First-principles data

PBEsol run on wurtzite Al0.67Sc0.33N doped with 16.7% La on the cation sites, (0001) film, +3% epitaxial strain, one Al24Sc16La8N48 SQS supercell (remark: the same calculation in r2SCAN+rVV10 missed its lab check) finished: high-frequency dielectric constant perpendicular to the c axis = 6.43, optical dielectric constant along the c-axis = 6.72
HSE06 run on wurtzite GaN with Li on 12.5% of the cation sites and Si on 25% of the cation sites, stress-free, one quasi-random Ga30Si12Li6N48 cell (remark: the same calculation in r2SCAN+rVV10 missed its lab check) finished: high-frequency dielectric constant perpendicular to the c axis = 4.75, optical dielectric constant along the c-axis = 4.90
r²SCAN+rVV10 run on wurtzite AlN with Mg and Hf substituting for 12.5% and 12.5% of all cations, respectively, and successively filling neighboring (0001) planes, Al36Mg6Hf6N48 cell at its equilibrium lattice parameters (remark: this method missed its lab check) finished: high-frequency dielectric constant perpendicular to the c axis = 4.71, optical dielectric constant along the c-axis = 4.77
LDA run on wurtzite GaN doped with Hf (12.5% of cation sites), charge-compensated by cation vacancies (4.17% of cation sites), zero stress, one Ga40Hf6N48 special quasirandom structure (SQS) (remark: the same calculation in r2SCAN+rVV10 missed its lab check) finished: high-frequency dielectric constant perpendicular to the c axis = 5.93, optical dielectric constant along the c-axis = 6.12
LDA run on wurtzite AlN co-doped with Ca (8.33% of cation sites) and Hf (8.33% of cation sites), (0001) film, 0% epitaxial strain, one Al40Ca4Hf4N48 SQS supercell (remark: the same calculation in r2SCAN+rVV10 missed its lab check) finished: high-frequency dielectric constant perpendicular to the c axis = 4.94, optical dielectric constant along the c-axis = 5.21
PBEsol run on wurtzite Ga0.75Sc0.25N doped with 4.17% Lu on the cation sites, zero stress, one Ga34Sc12Lu2N48 special quasirandom structure (SQS) (remark: the same calculation in r2SCAN+rVV10 missed its lab check) finished: high-frequency dielectric constant perpendicular to the c axis = 6.22, optical dielectric constant along the c-axis = 6.39
PBEsol run on wurtzite Ga0.75Sc0.25N doped with 8.33% Lu on the cation sites, zero stress, one Ga32Sc12Lu4N48 special quasirandom structure (SQS) (remark: the same calculation in r2SCAN+rVV10 missed its lab check) finished: high-frequency dielectric constant perpendicular to the c axis = 6.28, optical dielectric constant along the c-axis = 6.47
PBEsol run on wurtzite AlN co-doped with Mg (25% of cation sites) and V (12.5% of cation sites), zero stress, one Al30Mg12V6N48 special quasirandom structure (SQS) (remark: the same calculation in r2SCAN+rVV10 missed its lab check; the gap is narrow, which makes responses unsure) finished: high-frequency dielectric constant perpendicular to the c axis = 5.92, optical dielectric constant along the c-axis = 6.78
LDA run on wurtzite AlN with Zn on 16.7% of the cation sites and Zr on 16.7% of the cation sites, (0001) film at +1% biaxial strain, one quasi-random Al32Zn8Zr8N48 cell (remark: the same calculation in r2SCAN+rVV10 missed its lab check) finished: high-frequency dielectric constant perpendicular to the c axis = 5.69, optical dielectric constant along the c-axis = 5.92
r²SCAN+rVV10 run on wurtzite GaN co-doped with Mg (6.25% of cation sites) and Mo (2.08% of cation sites), zero stress, one Ga44Mg3MoN48 special quasirandom structure (SQS) (remark: this method missed its lab check) finished: high-frequency dielectric constant perpendicular to the c axis = 5.57, optical dielectric constant along the c-axis = 5.80
r²SCAN+rVV10 run on wurtzite AlN with Sr on 4.17% of the cation sites and Si on 4.17% of the cation sites, stress-free, one quasi-random Al44Sr2Si2N48 cell (remark: this method missed its lab check) finished: high-frequency dielectric constant perpendicular to the c axis = 4.32, optical dielectric constant along the c-axis = 4.48
r²SCAN+rVV10 run on wurtzite GaN doped with Si (12.5% of cation sites), charge-compensated by cation vacancies (4.17% of cation sites), zero stress, one Ga40Si6N48 special quasirandom structure (SQS) (remark: this method missed its lab check) finished: high-frequency dielectric constant perpendicular to the c axis = 5.17, optical dielectric constant along the c-axis = 5.34
r²SCAN run on wurtzite ZnO doped with 25% Ca on the cation sites, (0001) film, -1% epitaxial strain, one Zn36Ca12O48 SQS supercell (remark: the same calculation in r2SCAN+rVV10 missed its lab check) finished: high-frequency dielectric constant perpendicular to the c axis = 3.89, optical dielectric constant along the c-axis = 3.93
PBEsol run on w-Al0.75Sc0.25N with Ca at 6.25% of the metal sites and charge-balancing vacancies at 2.08% of the N sites, zero stress, one Al33Sc12Ca3N47 special quasirandom structure (SQS) (remark: the same calculation in r2SCAN+rVV10 missed its lab check) finished: high-frequency dielectric constant perpendicular to the c axis = 5.37, optical dielectric constant along the c-axis = 5.68
r²SCAN run on wurtzite Ga0.75Sc0.25N doped with 25% Al on the cation sites, zero stress, one Ga24Sc12Al12N48 special quasirandom structure (SQS) (remark: the same calculation in r2SCAN+rVV10 missed its lab check) finished: high-frequency dielectric constant perpendicular to the c axis = 5.35, optical dielectric constant along the c-axis = 5.52
PBEsol run on wurtzite Al0.75Sc0.25N doped with 16.7% Ga on the cation sites, zero stress, one Al28Sc12Ga8N48 special quasirandom structure (SQS) (remark: the same calculation in r2SCAN+rVV10 missed its lab check) finished: high-frequency dielectric constant perpendicular to the c axis = 5.40, optical dielectric constant along the c-axis = 5.66
r²SCAN run on wurtzite GaN co-doped with Mg (25% of cation sites) and Ti (25% of cation sites), zero stress, one Ga24Mg12Ti12N48 special quasirandom structure (SQS) (remark: the same calculation in r2SCAN+rVV10 missed its lab check) finished: high-frequency dielectric constant perpendicular to the c axis = 5.84, optical dielectric constant along the c-axis = 6.05
LDA run on wurtzite AlN doped with Si (6.25% of cation sites), charge-compensated by cation vacancies (2.08% of cation sites), (0001) film, -2% epitaxial strain, one Al44Si3N48 SQS supercell (remark: the same calculation in r2SCAN+rVV10 missed its lab check) finished: high-frequency dielectric constant perpendicular to the c axis = 4.43, optical dielectric constant along the c-axis = 4.69
PBEsol run on wurtzite Zn0.67Mg0.33O with Ti on 2.08% of the cation sites and compensating vacancies on 2.08% of the cation sites, stress-free, one quasi-random Zn30Mg16TiO48 cell (remark: the same calculation in r2SCAN+rVV10 missed its lab check) finished: high-frequency dielectric constant perpendicular to the c axis = 4.06, optical dielectric constant along the c-axis = 4.16
r²SCAN run on wurtzite ZnO with Li on 16.7% of the cation sites and Sc on 16.7% of the cation sites, stress-free, one quasi-random Zn32Li8Sc8O48 cell (remark: the same calculation in r2SCAN+rVV10 missed its lab check) finished: high-frequency dielectric constant perpendicular to the c axis = 3.90, optical dielectric constant along the c-axis = 3.95
LDA run on wurtzite AlN with compensating vacancies on 4.17% of the cation sites and compensating vacancies on 4.17% of the N sites, stress-free, Al46N46 cell (remark: the same calculation in r2SCAN+rVV10 missed its lab check) finished: high-frequency dielectric constant perpendicular to the c axis = 4.47, optical dielectric constant along the c-axis = 4.63
r²SCAN run on wurtzite AlN co-doped with Ca (16.7% of cation sites) and Si (16.7% of cation sites), (0001) film, 0% epitaxial strain, one Al32Ca8Si8N48 SQS supercell (remark: the same calculation in r2SCAN+rVV10 missed its lab check) finished: high-frequency dielectric constant perpendicular to the c axis = 4.47, optical dielectric constant along the c-axis = 4.58
HSE06 run on wurtzite Al0.75Sc0.25N doped with Hf (18.8% of cation sites), charge-compensated by cation vacancies (6.25% of cation sites), zero stress, one Al24Sc12Hf9N48 special quasirandom structure (SQS) (remark: the same calculation in r2SCAN+rVV10 missed its lab check) finished: high-frequency dielectric constant perpendicular to the c axis = 5.11, optical dielectric constant along the c-axis = 5.54
r²SCAN run on wurtzite AlN doped with 16.7% Gd on the cation sites, (0001) film, -1% epitaxial strain, one Al40Gd8N48 SQS supercell (remark: the same calculation in r2SCAN+rVV10 missed its lab check) finished: high-frequency dielectric constant perpendicular to the c axis = 4.82, optical dielectric constant along the c-axis = 4.95
PBEsol run on wurtzite Al0.75Sc0.25N doped with 8.33% La on the cation sites, (0001) film, +1% epitaxial strain, one Al32Sc12La4N48 SQS supercell (remark: the same calculation in r2SCAN+rVV10 missed its lab check) finished: high-frequency dielectric constant perpendicular to the c axis = 5.79, optical dielectric constant along the c-axis = 5.99
r²SCAN+rVV10 run on wurtzite AlN doped with 50% Sc on the cation sites, (0001) film, 0% epitaxial strain, one Al24Sc24N48 SQS supercell (remark: this method missed its lab check) finished: high-frequency dielectric constant perpendicular to the c axis = 5.36, optical dielectric constant along the c-axis = 5.72
PBEsol run on w-AlN with Ca at 6.25% of the metal sites and charge-balancing vacancies at 2.08% of the N sites, zero stress, one Al45Ca3N47 special quasirandom structure (SQS) (remark: the same calculation in r2SCAN+rVV10 missed its lab check) finished: high-frequency dielectric constant perpendicular to the c axis = 4.80, optical dielectric constant along the c-axis = 5.05
PBEsol run on wurtzite Ga0.75Sc0.25N with Lu on 2.08% of the cation sites, stress-free, one quasi-random Ga35Sc12LuN48 cell (remark: the same calculation in r2SCAN+rVV10 missed its lab check) finished: high-frequency dielectric constant perpendicular to the c axis = 6.19, optical dielectric constant along the c-axis = 6.37
PBEsol run on wurtzite Ga0.75Sc0.25N with La on 16.7% of the cation sites, stress-free, one quasi-random Ga28Sc12La8N48 cell (remark: the same calculation in r2SCAN+rVV10 missed its lab check) finished: high-frequency dielectric constant perpendicular to the c axis = 6.99, optical dielectric constant along the c-axis = 7.11
r²SCAN run on wurtzite ZnO co-doped with Li (16.7% of cation sites) and Y (16.7% of cation sites), zero stress, one Zn32Li8Y8O48 special quasirandom structure (SQS) (remark: the same calculation in r2SCAN+rVV10 missed its lab check) finished: high-frequency dielectric constant perpendicular to the c axis = 3.89, optical dielectric constant along the c-axis = 3.93
r²SCAN+rVV10 run on wurtzite GaN co-doped with Li (2.08% of cation sites) and Si (4.17% of cation sites), zero stress, one Ga45Si2LiN48 special quasirandom structure (SQS) (remark: this method missed its lab check) finished: high-frequency dielectric constant perpendicular to the c axis = 5.32, optical dielectric constant along the c-axis = 5.48
LDA run on wurtzite GaN doped with 8.33% B on the cation sites, (0001) film, +3% epitaxial strain, one Ga44B4N48 SQS supercell (remark: the same calculation in r2SCAN+rVV10 missed its lab check) finished: high-frequency dielectric constant perpendicular to the c axis = 5.93, optical dielectric constant along the c-axis = 5.86